{"compound": "InWO2", "space_group": "R-3m", "method": "DFT-r2SCAN", "electronic density of states near the Fermi level (within about 0.2 eV) [states/eV per atom]": 0.365}
{"compound": "ZnGeN₂", "space_group": "P6̄m2, No. 187", "system": "at 1 GPa", "method": "PW91", "electronic density of states near the Fermi level (within about 0.2 eV) [states/eV per atom]": 0.384}
{"compound": "WMo₂Al", "space_group": "Ama2, No. 40", "system": "-2.4% uniaxial strain along [001]", "method": "DFT-PBEsol", "electronic density of states near the Fermi level (within about 0.2 eV) [states/eV per atom]": 0.433, "strain energy per atom [meV per atom]": 9.063, "σ (uniaxial, tension positive) [GPa]": -8.114}
{"compound": "rutile TaO₂", "space_group": "P4₂/mnm, No. 136", "method": "DFT (LDA)", "electronic density of states near the Fermi level (within about 0.2 eV) [states/eV per atom]": 0.378}
{"compound": "TiTaNbC₃", "space_group": "P3m1, No. 156", "system": "+0.75% biaxial strain in the (10-10) plane", "method": "optB86b-vdW", "electronic density of states near the Fermi level (within about 0.2 eV) [states/eV per atom]": 0.320}
{"compound": "theta-TaN", "space_group": "P-6m2", "method": "revPBE", "electronic density of states near the Fermi level (within about 0.2 eV) [states/eV per atom]": 0.033}
{"compound": "Zr2TiSSe5", "space_group": "Cm", "system": "+2% uniaxial strain along [010]", "method": "PBE+D3(BJ)", "electronic density of states near the Fermi level (within about 0.2 eV) [states/eV per atom]": 0.128, "strain energy per atom [meV per atom]": 2.703, "σ (uniaxial, tension positive) [GPa]": 2.006}
{"compound": "ZrTaN₂", "space_group": "P6̄m2, No. 187", "method": "WC", "electronic density of states near the Fermi level (within about 0.2 eV) [states/eV per atom]": 0.354, "average electron speed at the Fermi level [10⁵ m/s]": 4.601}
{"compound": "YNbSe2Te2", "space_group": "P-6m2", "method": "vdW-DF", "electronic density of states near the Fermi level (within about 0.2 eV) [states/eV per atom]": 0.972}
{"compound": "Heusler Cu₂CoSn", "system": "at 2 GPa", "method": "DFT-PBEsol", "electronic density of states near the Fermi level (within about 0.2 eV) [states/eV per atom]": 0.771, "average electron speed at the Fermi level [10⁵ m/s]": 3.974, "spin polarization ratio near the Fermi energy [%]": -39.38, "max. atomic spin moment ms [Bohr magnetons]": 0.759}
{"compound": "Ba2HfRuO6", "space_group": "P4/mmm", "system": "-1.6% biaxial strain in the (001) plane", "method": "DFT-PBEsol", "remark": "not the ground state", "electronic density of states near the Fermi level (within about 0.2 eV) [states/eV per atom]": 0.375, "spin polarization ratio near the Fermi energy [%]": 15.27, "max. atomic spin moment ms [Bohr magnetons]": 0.727}
{"compound": "TiMo", "space_group": "Cmmm", "method": "optB88-vdW", "electronic density of states near the Fermi level (within about 0.2 eV) [states/eV per atom]": 1.161, "average electron speed at the Fermi level [10⁵ m/s]": 4.594}